Q: What does r²SCAN+rVV10 give for a surface N atom (bonded to 2 Al, and to C of the adsorbate; 0.1 Å above the adsorbate-free surface's top heavy atom) beside intact adsorbed Mo(CO)6 on bare AlN(10-10) (coverage 1.08 per nm²) (remark: a bond of the surface opens)?
A: The N-Al bond length (min) is 1.86 Å, the max. N-Al bond distance is 1.88 Å and the bond length between surface N and adsorbate C is 1.35 Å.